Simulation summary

1. AuGaSe2O8 in C2/m: DFT-r2SCAN volume 15.2 Å³ per atom
2. LaCuGa2Al in Imm2, on the lattice of LaPtGa2Al: SCAN density of states within about 0.2 eV of the Fermi level 0.269 states/eV per atom